First-principles data

triclinic Rb2Ir2F13 (P-1, no. 2)
functional: r²SCAN
formation energy: -2.02 eV/atom

TlBa2TaO6 (I4/m)
functional: r²SCANh
formation energy: -2.68 eV/atom

VTcBr2Cl4 (C2)
functional: r²SCAN+rVV10
formation energy: -1.21 eV/atom

Fe2NiIrPt (Cm)
functional: r²SCAN
formation energy: -0.12 eV/atom

orthorhombic Co3Ni2Be4P (Cmmm, no. 65)
functional: r²SCAN
formation energy: -0.38 eV/atom

orthorhombic Cr2VMoO8 (Immm, no. 71)
functional: r²SCAN+U
formation energy: -2.23 eV/atom

cubic CsIr2O6 (Fd-3m, no. 227)
functional: GGA-PBE
formation energy: -0.94 eV/atom

TlSiTe2 (P21/c)
functional: r²SCAN
formation energy: -0.25 eV/atom

tetragonal Sc2Co2Pb (P4/mbm, no. 127)
functional: r²SCAN
formation energy: -0.26 eV/atom

tetragonal TiBeGe (I4/mmm, no. 139)
functional: r²SCAN
formation energy: -0.43 eV/atom

tetragonal Ba2Mn2ZnAs2O2 (I4/mmm, no. 139)
functional: r²SCAN
formation energy: -1.55 eV/atom

orthorhombic OsIr (Pmma, no. 51)
functional: GGA-PBE
formation energy: 0.02 eV/atom

Al3CrO6 (R3)
functional: GGA-PBE
formation energy: -2.70 eV/atom

monoclinic Mn3V7O10 (P2/m, no. 10)
functional: r²SCAN+rVV10
formation energy: -2.16 eV/atom

rhombohedral RbMnBr2Cl2 (R-3, no. 148)
functional: GGA-PBE
formation energy: -1.21 eV/atom

monoclinic ZrBr (C2/m, no. 12)
functional: GGA-PBE
formation energy: -0.87 eV/atom

monoclinic CuTiCl6 (P2_1, no. 4)
functional: r²SCAN+U
formation energy: -1.30 eV/atom

Tl4BaSnTe4 (P2/m)
functional: r²SCAN+rVV10
formation energy: -0.65 eV/atom

tetragonal TlAcTe2 (P4/mmm, no. 123)
functional: r²SCAN+rVV10
formation energy: -1.21 eV/atom

cubic LiFeH3 (Pm-3m, no. 221)
functional: r²SCAN
formation energy: -0.09 eV/atom

triclinic CsAlTeS (P-1, no. 2)
functional: HSEsol
formation energy: -1.21 eV/atom

tetragonal Th6Bi2Sb (I4/mmm, no. 139)
functional: r²SCAN+rVV10
formation energy: -0.59 eV/atom

rhombohedral CaZnO2 (R-3m, no. 166)
functional: r²SCAN
formation energy: -2.33 eV/atom

Sr5Fe3O10 (P4/mmm)
functional: r²SCAN
formation energy: -2.51 eV/atom

ThRe2Si2 (I4/mmm)
functional: r²SCAN
formation energy: -0.51 eV/atom

Fe2NiGa (Imma)
functional: GGA-PBE
formation energy: -0.19 eV/atom

orthorhombic KSrCl3 (Cmcm, no. 63)
functional: r²SCAN+rVV10
formation energy: -2.65 eV/atom

monoclinic Ag2CO3 (Pm, no. 6)
functional: r²SCAN
formation energy: -0.79 eV/atom
lab value: Ag2CO3 (P21/m): formation enthalpy = -505.8 kJ/mol, or -0.8737 eV/atom (298 K)

monoclinic AgMn(SO4)2 (C2/m, no. 12)
functional: r²SCAN+U
formation energy: -1.50 eV/atom

MgNiSb (P4/nmm)
functional: r²SCAN+rVV10
formation energy: -0.38 eV/atom

tetragonal Rb2MgZnBr6 (P4/m, no. 83)
functional: r²SCAN
formation energy: -1.59 eV/atom

MgFeF6 (C2/c)
functional: r²SCAN+U
formation energy: -2.73 eV/atom